First-principles data

| Crystal | Space group | Case | Theory | Remark | Result |
|---|---|---|---|---|---|
| Hf2B3 | Cmcm | (100) surface, 3.4 Å film | r2SCAN meta-GGA | - | WF 4.16 eV |
| Hf4C3N | - | (110) slab, about 11 Å thick ({100} on the underlying cubic axes), with O for the outermost C | GGA-PBEsol | - | density of electronic states g(E) within roughly 0.2 eV on either side of the Fermi level 0.418 states/eV per atom |
| Ba2NiSbO6 | I4/mmm, no. 139 | Sr atom occupying a Ba lattice site (SrBa), 1 in 6 | r2SCAN meta-GGA | - | density of electronic states g(E) within roughly 0.4 eV on either side of the Fermi level 0.174 states/eV per atom |
| Fe6Co2PtNi | P4mm, no. 99 | Mn atom occupying a Fe lattice site (MnFe) (next to 4 Fe and 4 Ni), 16.7% Mn | HISS | - | density of electronic states g(E) within roughly 0.4 eV on either side of the Fermi level 0.249 states/eV per atom; spin polarization near the Fermi level -26.21 %; net spin magnetisation per cell 23.7 Bohr magnetons; maximum local spin moment 3.723 Bohr magnetons |
| Mg2RuGa | P63/mmc, no. 194 | - | GGA-PBEsol | without LO-TO splitting | maximum zone-center phonon frequency (no LO-TO splitting) 312 cm^-1 |
| Sc3Pd2Zn7 | C2/m, no. 12 | - | r2SCAN meta-GGA | - | density of electronic states g(E) within roughly 0.4 eV on either side of the Fermi level 0.687 states/eV per atom |
| TlHgInBr3Cl3 | P1, no. 1 | - | HSE06 hybrid DFT | doubtful: it includes the strain energy of another functional's geometry | TlHgInCl6–TlHgInBr6 mixing energy (P312 endmembers as reference) -7.693 meV per atom |
| Hf2Zr2NbS10 | P3m1, no. 156 | Se atom occupying a S lattice site (SeS) (site 4 of 10), 1 in 30 | r2SCAN+D3(BJ) | - | cell parameter a 3.601 Å; c 29.35 Å; avg. dopant–NN distance (3 neighbors) 2.670 Å; change in average atomic volume 0.416 % |
| Mn2Fe5Co (11-20) surface | P-6m2, no. 187 | 6.1 Å film | r2SCAN meta-GGA | doubtful | WF 3.78 eV |
| BaNiSn2 | R-3m, no. 166 | - | GGA-PBEsol | - | Debye temperature (elastic) 237.6 K |
| TiW | R3, no. 146 | Nb atom occupying a Ti lattice site (NbTi) (12-fold site), 1 in 16 | r2SCAN+rVV10 | - | substitution energy E_sub 0.36 eV |
| Mn2PtNi9 | Cmmm, no. 65 | neutral Pt-on-Ni antisite (PtNi) (site 4 of 4), 24-atom cell | DFT-LDA | - | density of electronic states g(E) within roughly 0.4 eV on either side of the Fermi level 1.446 states/eV per atom; spin polarization near the Fermi level -5.85 %; net spin magnetisation per cell 21.17 Bohr magnetons; maximum local spin moment 3.140 Bohr magnetons |
| La2AgBi | P4/mmm, no. 123 | neutral Ag-on-La antisite (AgLa), 32-atom cell | r2SCAN meta-GGA | - | average outward relaxation of the first-neighbor shell around the defect -0.097 Å; max. displacement of host atoms 0.324 Å |
| HfRuGa5 | P4/mmm | Ti substituting for Hf, 1 in 4 | r2SCAN meta-GGA | - | density of electronic states g(E) within roughly 0.4 eV on either side of the Fermi level 0.354 states/eV per atom |
| ScIrNiIn | F-43m, no. 216 | neutral Ni vacancy (VNi), 32-atom cell, from the pure elements | optB88-vdW | doubtful: it includes the strain energy of another functional's geometry | E_f 0.27 eV |
| Co2In3 (10-10) surface | P-3m1, no. 164 | 11.3 Å film | r2SCAN meta-GGA | - | calculated band gap Eg 0.00 eV |
| Mg2Ni3Si Laves phase | - | neutral Mg vacancy (VMg), 24-atom cell, from the pure elements | OFR2 | doubtful: it includes the strain energy of another functional's geometry | E_f 2.04 eV |
| RhCo (001) surface | C2/m, no. 12 | 4.3 Å film | r2SCAN meta-GGA | - | magnetization M 1.66 Bohr magnetons per atom |
| Cs2TeCl4Br2 (100) surface | I4/mmm, no. 139 | 15.1 Å film | HSE06 hybrid DFT | - | surface energy γ 0.07 J/m² |
| MoRuIr6Co4 | P-1, no. 2 | - | GGA-PBEsol | - | B0 314 GPa |
| LaCrSe3 (010) surface | Pnma, no. 62 | 5.9 Å film | HSE06 hybrid DFT | doubtful: it includes the strain energy of another functional's geometry | surface energy γ 0.85 J/m² |
| Y6Bi3TeSe2 (010) surface | C2/m, no. 12 | 6.4 Å film | HSE06 hybrid DFT | doubtful: it includes the strain energy of another functional's geometry | surface energy γ 0.97 J/m² |
| Sr2Pd2Au2As2BiSb | Imma | - | rVV10 | doubtful: it includes the strain energy of another functional's geometry | E_form -0.53 eV atom⁻¹ |
| Ba6Pt2Au (10-10) surface | P-31m, no. 162 | 6.8 Å film | r2SCAN meta-GGA | - | WF 2.20 eV |